Simulation summary

At the r2SCAN+rVV10 level, RbKSnSe2S (P-1, #2) shows a nearest neighbours (Sn–S) of 2.47 Å, a nearest neighbours (Sn–Se) of 2.47 Å, a nearest neighbours (K–Se) of 3.25 Å and a nearest neighbours (Rb–Se) of 3.44 Å.

At the r2SCAN+rVV10 shifted to the HSE06 gap level, Ba4OSe3 (Pmm2, #25) shows a refractive index at long wavelengths of 2.15, an electronic permittivity of 4.63, a refractive index at 589 nm of 2.27, a birefringence at long wavelengths of 0.024, a birefringence at 589 nm of 0.022 and a Abbe number of 12.

At the DFT (r2SCAN) level, LaNi2Al9 (I41/amd) shows a width of hyperbolic range of 0.00 eV and a mean interband ε2 from 800 to 2500 nm of 66.

At the DFT (r2SCAN) level, Ba3CoON2 (P4/mmm) shows a mean Bader basin volume (Ba) of 25.9 Å³, a mean Bader basin volume (Co) of 20.2 Å³, a mean Bader basin volume (O) of 18.3 Å³ and a mean Bader basin volume (N) of 18.1 Å³.

At the r2SCAN+rVV10 level, InSnBi2 (P4/mmm) shows a permittivity at 633 nm (ε1) of -28 and a permittivity at 633 nm (ε2) of 25.

According to DFT (r2SCAN), CmSi2 (I4_1/amd, #141) has a volume of 19.4 Å³/atom.

According to r2SCAN+rVV10, Zr2As5 (Cmcm, #63) has a volume of 19.7 Å³/atom.

At the DFT (r2SCAN) level, Y2Ni6B (R-3m) shows a mean Bader basin volume (Y) of 13.0 Å³, a mean Bader basin volume (Ni) of 13.8 Å³ and a mean Bader basin volume (B) of 8.6 Å³.

According to DFT (r2SCAN), Zr2MoIr (Fm-3m, #225) has a plasma frequency of 5.56 eV, a rms Fermi velocity of 4.75 ×10⁵ m/s and a resistivity times mean free path of 9.83 ×10⁻¹⁶ Ω m².

At the DFT (r2SCAN) level, MnNi2InN (P4/mmm, #123) shows an electrons per atom (filled shells, In 5p) of 2.4, a band centre from the Fermi level (filled shells, In 5p) of -3.89 eV, an electrons per atom (filled shells, N 2p) of 4.3 and a band centre from the Fermi level (filled shells, N 2p) of -6.24 eV.

At the r2SCAN+rVV10 level, CaZrSb (I4/mmm, #139) shows a plasma frequency of 3.28 eV, a rms Fermi velocity of 3.70 ×10⁵ m/s, a resistivity times mean free path of 19.8 ×10⁻¹⁶ Ω m², a lowest plasma frequency of 1.64 eV, a highest plasma frequency of 3.85 eV and a resistivity times mean free path along best axis of 14.6 ×10⁻¹⁶ Ω m².

At the DFT (r2SCAN) level, La3ZrPd12 (P4/mmm, #123) shows an electrons per atom (filled shells, Pd 4d) of 9.3 and a band centre from the Fermi level (filled shells, Pd 4d) of -2.91 eV.

According to hybrid DFT (HSE06), TlCdBrCl2 (Cmcm, #63) has a calculated band gap of 3.62 eV.

According to r2SCAN+U, bilayer manganite Ca2LaMn2O7 has a mean Bader charge (Ca) of 1.60 e, a mean Bader charge (La) of 2.16 e, a mean Bader charge (Mn) of 1.90 e and a mean Bader charge (O) of -1.31 e.

At the r2SCAN+rVV10 level, Hg4Te3S (R3m) shows a field gradient Vzz (S) of -3.18 ×10²¹ V/m², a field gradient's asymmetry (S) of 0.00, a quadrupole coupling size (S) of 5.34 MHz and a highest NQR line (S) of 2.67 MHz.

According to DFT (r2SCAN), ZnGe14Si17 (Pm) has a calculated band gap of 0.00 eV.